| Crystal | Symmetry | Case | Method | Remark | Result |
|---|---|---|---|---|---|
| Al6C3N2 | R-3m, #166 | phosphorus incorporated on the carbon sublattice (4-fold site), 1/12 substitution | PET-OMat-S (machine-learned potential) | - | ΔE_sub 0.75 eV |
| Ba8Sb5Te | I-4, #82 | neutral antimony-site vacancy (site 2 of 2), cell size N_atoms = 28 | GGA-PBEsol | doubtful: the average over energy may be far from the value at the Fermi level itself, and can even change the other way | DOS within ~0.4 eV of EF 0.132 states/eV per atom |
| SnSi2N4 | Cc, #9 | oxygen incorporated on the nitrogen sublattice (site 2 of 4), 1/16 substitution | TASK | - | calculated largest gap near EF 1.414 eV; calculated energy gap between occupied and unoccupied states 0.841 eV |
| La5Ir2Zn5 | C2/m, #12 | (100)-oriented surface, 11.5 Å slab | HSE12s | - | DOS within ~0.2 eV of EF 0.741 states/eV per atom |